Simulation summary

[r2SCAN+rVV10] PtC2O4N3H8Cl2 (space group P-1): formation energy from the elements = -0.33 eV atom⁻¹
[DFT-r2SCAN] TlMo3Se3 (space group P63/m): formation energy from the elements = -0.59 eV atom⁻¹